Calculations on Eu<sub>2</sub>STe (P4/mmm) (+3% uniaxial strain along [100]) with DFT-r2SCAN yield a Fermi velocity averaged over the Fermi surface of 0.411 10⁵ m/s, a spin polarisation of the electronic states near the Fermi level of 99.36 %, a highest spin moment of any atom of 6.556 μ_B, a strain energy E<sub>s</sub> of 5.157 meV atom⁻¹ and a σ (uniaxial, tension positive) of 1.886 GPa. Calculations on hcp Sn (P6<sub>3</sub>/mmc) with DFT-r2SCAN (remark: doubtful) yield a Fermi velocity averaged over the Fermi surface of 13.00 10⁵ m/s. Calculations on SrZrPI (R3m) with DFT-r2SCAN yield a Fermi velocity averaged over the Fermi surface of 1.577 10⁵ m/s. With r2SCAN+rVV10, we obtain for PdAg (Pmmn) a Fermi velocity averaged over the Fermi surface of 4.619 10⁵ m/s. With MS1, we obtain for B2 IrAl (+3% uniaxial strain along [110]) a Fermi velocity averaged over the Fermi surface of 3.656 10⁵ m/s, a strain energy E<sub>s</sub> of 12.89 meV atom⁻¹ and a σ (uniaxial, tension positive) of 9.951 GPa. With TPSS, we obtain for CdNbPt2 (P4/mmm) (on the lattice of MgNbPt2) (remark: doubtful) a Fermi velocity averaged over the Fermi surface of 5.958 10⁵ m/s. With rev-vdW-DF2, we obtain for CuSnBi (I4mm) (remark: doubtful) a Fermi velocity averaged over the Fermi surface of 8.531 10⁵ m/s. With WC, we obtain for HfAlS<sub>2</sub> (R-3m) (remark: doubtful) a Fermi velocity averaged over the Fermi surface of 5.668 10⁵ m/s. With BEEF-vdW, we obtain for Ni3Al (Cmmm) (remark: doubtful) a Fermi velocity averaged over the Fermi surface of 2.188 10⁵ m/s. With LDA (VWN), we obtain for VPt<sub>3</sub> (Pm-3m) (+2% biaxial strain in the (001) plane) (remark: doubtful) a Fermi velocity averaged over the Fermi surface of 2.425 10⁵ m/s. Calculations on EuPd (Cmcm) with DFT-PBEsol yield a Fermi velocity averaged over the Fermi surface of 0.369 10⁵ m/s, a spin polarisation of the electronic states near the Fermi level of 95.74 % and a highest spin moment of any atom of 6.516 μ_B. With DFT-PBEsol, we obtain for Pd<sub>2</sub>CuGa (P4/mmm) (-1.6% biaxial strain in the (001) plane) (remark: doubtful) a Fermi velocity averaged over the Fermi surface of 5.741 10⁵ m/s. With DFT (LDA), we obtain for TiTaNbCo (F-43m) (remark: doubtful) a Fermi velocity averaged over the Fermi surface of 2.697 10⁵ m/s. Calculations on YP (Pm-3m) with rMS-RPBEl (remark: doubtful) yield a Fermi velocity averaged over the Fermi surface of 4.029 10⁵ m/s. Calculations on Au<sub>2</sub>CuAs (P4/mmm) with WC (remark: doubtful) yield a Fermi velocity averaged over the Fermi surface of 8.919 10⁵ m/s. With DFT-PBEsol, we obtain for PdAuGa<sub>2</sub> (P4/mmm) (remark: doubtful) a Fermi velocity averaged over the Fermi surface of 9.579 10⁵ m/s. Calculations on Pb<sub>2</sub>TeSe (P4/mmm) with DFT-r2SCAN (remark: doubtful) yield a Fermi velocity averaged over the Fermi surface of 3.598 10⁵ m/s. Calculations on L12 Ni<sub>3</sub>Fe (+4.5% biaxial strain in the (111) plane) with DFT (LDA) (remark: doubtful) yield a Fermi velocity averaged over the Fermi surface of 2.875 10⁵ m/s. Calculations on Mo<sub>2</sub>GaC (P-6m2) (+0.75% shear strain between [1-100] and [11-20]) with MS0 yield a Fermi velocity averaged over the Fermi surface of 3.825 10⁵ m/s. Calculations on AgAuNiSn (P3m1) (at 5 GPa) with AM05 (remark: doubtful) yield a Fermi velocity averaged over the Fermi surface of 5.931 10⁵ m/s. With DFT-HSE06, we obtain for Sr<sub>2</sub>CoGe (R3m) (-1% uniaxial strain along [0001]) (remark: doubtful) a Fermi velocity averaged over the Fermi surface of 3.772 10⁵ m/s. With DFT (LDA), we obtain for CuBiSb (I4mm) (on the lattice of CuInSb) (remark: doubtful) a Fermi velocity averaged over the Fermi surface of 9.237 10⁵ m/s. Calculations on CuAu-I-type MnPd with DFT-PBEsol (remark: not the ground state) yield a Fermi velocity averaged over the Fermi surface of 5.105 10⁵ m/s, a spin polarisation of the electronic states near the Fermi level of -47.81 % and a highest spin moment of any atom of 3.893 μ_B. In experiments on MnPd (CuAuI type, P4/mmm), the ordered moment is 4.4 μB (for Mn, 298 K, neutron diffraction). Calculations on YbPt (Pm-3m) (+1.2% biaxial strain in the (111) plane) with AM05 yield a Fermi velocity averaged over the Fermi surface of 0.374 10⁵ m/s.